First-principles data

When the loss of one O atom from adsorbed RuO4 to the Ru(0001) surface, leaving RuO3* and O*, at a CO precoverage of 5.9 per nm² (1.02 nm² cell) is calculated with r²SCAN+rVV10//rev-vdW-DF2 (remark: the same calculation in rev-vdW-DF2 missed its lab check on clean surfaces' barriers), the apparent activation energy relative to the gas-phase reactant is -4.75 eV.